First-principles data

compound & system & functional & remark & ⁶⁷Zn C_Q [MHz] \\
\hline
amorphous Ga-Zn oxide (Ga:Zn = 1:5) & Zn atom (bonded to 4 O at 1.93 to 2.02 Å), defect-free, quenched sample 6 & LAK on r²SCAN geometries & such values missed their lab check; a learned potential made the glass & 30.2 \\
amorphous oxide of In and Zn in the atomic ratio 1:5 & Zn atom (bonded to 4 O; 3.66 Å from the defect) (the higher in coupling of 2 such) at an O vacancy holding one H (charge -1; as H on metal; the missing O was bonded to 1 In and 3 Zn; nearest metals Zn at 1.9 Å, Zn at 2.0 Å, Zn at 2.1 Å, In at 2.6 Å and Zn at 3.1 Å) & HSE06 on r²SCAN geometries & such values missed their lab check; a learned potential made the glass; metals trap two of the electrons, and in HSE06 such forms are almost never as stable as charge +1; the sign means little, as η is near 1 & -12.2 \\